When dissociative electron ionisation of an isolated GeH4 molecule giving neutral GeH3, H⁺ and 2 outgoing electrons is calculated with ωB97M-V//ωB97X-D3(BJ) (remark: not checked against measurements), the thermodynamic threshold energy at 0 K is 17.01 eV.